First-principles data

## amorphous InGaZnO4, Ga atom (neighbours O at 1.82, 1.84, 1.86 and 1.92 Å; nearest metal Ga at 2.82 Å), sample 3, generated by quenching, no defect introduced
r²SCAN results
remark: not checked against measurements; a learned potential made the glass
Ga 1s binding energy shift in the initial-state approximation, relative to the Ga mean in the pristine film: -0.26 eV

## amorphous Ga2O3, Ga atom (with a share of the trapped electrons; neighbours O at 1.87, 1.87 and 1.88 Å; nearest metal Ga at 2.38 Å; 4.71 Å from the defect) at interstitial H (charge -1; as a hydroxyl; nearest metals Ga at 2.4 Å, Ga at 2.4 Å, Ga at 2.8 Å, Ga at 3.0 Å and Ga at 3.3 Å)
r²SCAN results
remark: not checked against measurements; a learned potential made the glass; metals trap two of the electrons, and in HSE06 such forms are almost never as stable as charge +1; includes a lasting rearrangement of the glass; without the cell's charged background, about 0.2 eV higher per unit of positive charge; with the core hole its sign may differ
Ga 1s binding energy shift in the initial-state approximation, relative to the Ga mean in the pristine film: -0.27 eV
initial-state chemical shift of the Ga 1s XPS binding energy from the same atom's defect-free value: 0.06 eV

## amorphous indium gallium zinc oxide with an atomic ratio of In:Ga:Zn = 1:3:2, Ga atom (bonded to 4 O; 3.52 Å from the defect) at an O vacancy holding one H (charge -1; as H on metal; the missing O was bonded to 2 In and 1 Ga; nearest metals In at 1.4 Å, In at 1.8 Å, Ga at 2.3 Å, Zn at 3.4 Å and Zn at 3.4 Å)
r²SCAN results
remark: not checked against measurements; a learned potential made the glass; metals trap two of the electrons, and in HSE06 such forms are almost never as stable as charge +1; without the cell's charged background, about 0.2 eV higher per unit of positive charge; with the core hole its sign may differ
Ga 1s binding energy shift in the initial-state approximation, relative to the Ga mean in the pristine film: -0.18 eV
initial-state chemical shift of the Ga 1s XPS binding energy from the same atom's defect-free value: -0.12 eV